Computed values

CoSi₂ (cobalt silicide) (Fm-3m), freestanding (111) thin film (t = 2.97 nm), 29-layer slab, Si-terminated on both sides, outermost Si–Si interlayer spacing 1.53 Å before relaxation, transport along [10-1] at 300 K by PBEsol on rescaled r2SCAN geometries (remark: not checked against measurements) => ballistic conductance per width (Fermi level shifted by -0.2 eV) 31.6 G₀/nm, ballistic conductance per width (Fermi level shifted by -0.1 eV) 29.7 G₀/nm, ballistic conductance per width (Fermi level shifted by +0.1 eV) 27.3 G₀/nm, ballistic conductance per width (Fermi level shifted by +0.2 eV) 25.3 G₀/nm
Ir (Fm-3m), free-standing 1.16 nm thick (100) film, 6 atomic layers, with 6.7 F atoms/nm² adsorbed in an ordered layer on the top face, 300 K, current along [011] by RPBE on rescaled r2SCAN geometries (remark: not checked against measurements) => ballistic conductance per width 17.4 G₀/nm, ballistic conductance per cross-sectional area 1.16 ×10¹⁵ S/m², ratio to the bulk's ballistic conductance per area 0.579, ratio to the bulk's conductivity (at the same constant relaxation time) 0.398, ratio to the clean film's ballistic conductance (along the same crystal direction) 0.688
Cu (Fm-3m), freestanding (110) thin film (t = 0.76 nm), thickness: 6 atomic layers, top-side adsorbate: ordered H at 5.5 atoms/nm², temperature: 300 K, transport direction: [001] by RPBE on rescaled r2SCAN geometries (remark: not checked against measurements) => ballistic conductance per width (Fermi level shifted by -0.2 eV) 6.90 G₀/nm, ballistic conductance per width (Fermi level shifted by -0.1 eV) 7.14 G₀/nm, ballistic conductance per width (Fermi level shifted by +0.1 eV) 7.27 G₀/nm, ballistic conductance per width (Fermi level shifted by +0.2 eV) 7.49 G₀/nm
RuAl intermetallic (Pm-3m), freestanding (100) thin film (t = 0.75 nm), 5 atomic layers thick, Al-terminated top and bottom, top side covered with 5.6 ordered H adatoms per nm², current in the [010] direction at 300 K by PBEsol on rescaled r2SCAN geometries (remark: not checked against measurements) => ballistic conductance per width 4.91 G₀/nm, ballistic conductance per cross-sectional area 0.511 ×10¹⁵ S/m², ratio to the bulk's ballistic conductance per area 0.399, ratio to the bulk's conductivity (at the same constant relaxation time) 0.376, ratio to the clean film's ballistic conductance (along the same crystal direction) 1.00
Rh (Fm-3m), freestanding (111) thin film (t = 0.66 nm), thickness: 3 atomic layers, top-side adsorbate: ordered N at 8 atoms/nm², temperature: 300 K, transport direction: [1-21] by PBEsol on rescaled r2SCAN geometries (remark: not checked against measurements; functionals differ widely on its moments) => ballistic conductance per width 12.1 G₀/nm, ballistic conductance per cross-sectional area 1.43 ×10¹⁵ S/m², ratio to the bulk's ballistic conductance per area 0.618, ratio to the bulk's conductivity (at the same constant relaxation time) 0.372, ratio to the clean film's ballistic conductance (along the same crystal direction) 0.696
NiAl intermetallic (Pm-3m), freestanding (111) thin film (t = 1.07 nm), conduction along [10-1] at 300 K, 13 layers of atoms, each face ending in aluminum by PBEsol on rescaled r2SCAN geometries (remark: not checked against measurements) => ballistic conductance per width 9.47 G₀/nm, ballistic conductance per cross-sectional area 0.683 ×10¹⁵ S/m², ratio to the bulk's ballistic conductance per area 0.663, ratio to the bulk's conductivity (at the same constant relaxation time) 0.676
Co (P6₃/mmc), freestanding (10-10) thin film (t = 0.64 nm), thickness 6 atomic layers, two Co-terminated surfaces, each cut 0.71 Å above the underlying layer, T = 300 K, I ∥ [1-210] by r2SCAN on rescaled PBEsol geometries (remark: not checked against measurements) => ballistic conductance per width 10.7 G₀/nm, ballistic conductance per cross-sectional area 1.28 ×10¹⁵ S/m², ratio to the bulk's ballistic conductance per area 1.21, ratio to the bulk's conductivity (at the same constant relaxation time) 1.20, share of the ballistic conductance in the majority spin channel 47 %
Mo (Im-3m), free-standing 0.63 nm thick (100) film, 4 atomic layers, with 10.1 H atoms/nm² adsorbed in an ordered layer on the top face, 300 K, current along [001] by RPBE on rescaled r2SCAN geometries (remark: not checked against measurements) => ballistic conductance per width (Fermi level shifted by -0.2 eV) 9.71 G₀/nm, ballistic conductance per width (Fermi level shifted by -0.1 eV) 9.40 G₀/nm, ballistic conductance per width (Fermi level shifted by +0.1 eV) 7.84 G₀/nm, ballistic conductance per width (Fermi level shifted by +0.2 eV) 6.98 G₀/nm
CuAl₂ intermetallic (I4/mcm), freestanding (110) thin film (t = 2.26 nm), 21-layer slab, Al-terminated on both sides, outermost Al–Al interlayer spacing 1.35 Å before relaxation, transport along [001] at 300 K by PBEsol on rescaled r2SCAN geometries (remark: not checked against measurements) => ballistic conductance per width 24.4 G₀/nm, ballistic conductance per cross-sectional area 0.833 ×10¹⁵ S/m², ratio to the bulk's ballistic conductance per area 0.728, ratio to the bulk's conductivity (at the same constant relaxation time) 0.560
Ru (P6₃/mmc), freestanding (0001) thin film (t = 0.64 nm), 3-layer slab at 300 K, current in the [11-20] direction by RPBE on rescaled r2SCAN geometries (remark: not checked against measurements) => ballistic conductance per width 13.4 G₀/nm, ballistic conductance per cross-sectional area 1.61 ×10¹⁵ S/m², ratio to the bulk's ballistic conductance per area 1.12, ratio to the bulk's conductivity (at the same constant relaxation time) 0.959
NbAs (niobium arsenide) (I4₁md), freestanding (001) thin film (t = 1.77 nm), 12 atomic layers thick, inequivalent surfaces, Nb-terminated top covered by an ordered fluorine overlayer at 8.3 atoms nm⁻², T = 300 K, current ∥ the less conductive in-plane ⟨100⟩ axis by PBEsol + non-self-consistent spin-orbit coupling on rescaled r2SCAN geometries (remark: not checked against measurements) => ballistic conductance per width (Fermi level shifted by -0.2 eV) 6.82 G₀/nm, ballistic conductance per width (Fermi level shifted by -0.1 eV) 5.80 G₀/nm, ballistic conductance per width (Fermi level shifted by +0.1 eV) 3.93 G₀/nm, ballistic conductance per width (Fermi level shifted by +0.2 eV) 3.56 G₀/nm
Mo₃Si (molybdenum silicide) (Pm-3n), freestanding (100) thin film (t = 0.43 nm), 3 atomic planes, Mo/Si termination top and bottom, 300 K, I ∥ less conductive in-plane <100> axis by r²SCAN (remark: not checked against measurements; magnetic here, unlike the bulk, perhaps spuriously) => ballistic conductance per width 5.10 G₀/nm, ballistic conductance per cross-sectional area 0.923 ×10¹⁵ S/m², ratio to the bulk's ballistic conductance per area 1.12, ratio to the bulk's conductivity (at the same constant relaxation time) 0.935, share of the ballistic conductance in the majority spin channel 43 %
CoAl intermetallic (Pm-3m), freestanding (111) thin film (t = 1.22 nm), conduction along [1-21] at 300 K, 15 layers of atoms, each face ending in aluminum by PBEsol (remark: not checked against measurements) => ballistic conductance per width (Fermi level shifted by -0.2 eV) 9.89 G₀/nm, ballistic conductance per width (Fermi level shifted by -0.1 eV) 9.87 G₀/nm, ballistic conductance per width (Fermi level shifted by +0.1 eV) 7.70 G₀/nm, ballistic conductance per width (Fermi level shifted by +0.2 eV) 7.28 G₀/nm
RuSi (ruthenium silicide) (Pm-3m), freestanding (110) thin film (t = 0.41 nm), 2-layer slab at 300 K, current in the [001] direction by RPBE on rescaled r2SCAN geometries (remark: not checked against measurements) => ballistic conductance per width 5.04 G₀/nm, ballistic conductance per cross-sectional area 0.936 ×10¹⁵ S/m², ratio to the bulk's ballistic conductance per area 2.11, ratio to the bulk's conductivity (at the same constant relaxation time) 0.937
TaN (tantalum nitride) (P-6m2), freestanding (10-10) thin film (t = 1.27 nm), asymmetric slab of 10 atomic layers, Ta-terminated top surface, T = 300 K, transport along [0001] by RPBE on rescaled r2SCAN geometries (remark: not checked against measurements; a slightly lower magnetic state may exist) => ballistic conductance per width 5.89 G₀/nm, ballistic conductance per cross-sectional area 0.356 ×10¹⁵ S/m², ratio to the bulk's ballistic conductance per area 12.7, ratio to the bulk's conductivity (at the same constant relaxation time) 11.3
Ta (Im-3m), free-standing 2.98 nm thick (100) film, 18 atomic layers, 300 K, current along [011] by PBEsol on rescaled r2SCAN geometries (remark: not checked against measurements) => ballistic conductance per width (Fermi level shifted by -0.2 eV) 59.6 G₀/nm, ballistic conductance per width (Fermi level shifted by -0.1 eV) 55.1 G₀/nm, ballistic conductance per width (Fermi level shifted by +0.1 eV) 46.5 G₀/nm, ballistic conductance per width (Fermi level shifted by +0.2 eV) 43.8 G₀/nm
RhAl (Pm-3m), free-standing 1.47 nm thick (110) film, 7 atomic layers, 300 K, current along [1-10] by PBEsol on rescaled r2SCAN geometries (remark: not checked against measurements) => ballistic conductance per width 6.71 G₀/nm, ballistic conductance per cross-sectional area 0.353 ×10¹⁵ S/m², ratio to the bulk's ballistic conductance per area 0.836, ratio to the bulk's conductivity (at the same constant relaxation time) 0.783
Al₃Sc intermetallic (Pm-3m), freestanding (111) thin film (t = 0.71 nm), thickness: 3 atomic layers, top-side adsorbate: ordered F at 3.5 atoms/nm², temperature: 300 K, transport direction: [1-21] by RPBE on rescaled r2SCAN geometries (remark: not checked against measurements) => ballistic conductance per width (Fermi level shifted by -0.2 eV) 3.30 G₀/nm, ballistic conductance per width (Fermi level shifted by -0.1 eV) 2.54 G₀/nm, ballistic conductance per width (Fermi level shifted by +0.1 eV) 3.43 G₀/nm, ballistic conductance per width (Fermi level shifted by +0.2 eV) 3.64 G₀/nm
MoP (molybdenum phosphide) (P-6m2), freestanding (0001) thin film (t = 2.39 nm), conduction along [1-100] at 300 K, 15 layers of atoms, each face ending in molybdenum by PBEsol + non-self-consistent spin-orbit coupling on rescaled r2SCAN geometries (remark: not checked against measurements) => ballistic conductance per width (Fermi level shifted by -0.2 eV) 19.4 G₀/nm, ballistic conductance per width (Fermi level shifted by -0.1 eV) 19.3 G₀/nm, ballistic conductance per width (Fermi level shifted by +0.1 eV) 18.2 G₀/nm, ballistic conductance per width (Fermi level shifted by +0.2 eV) 17.3 G₀/nm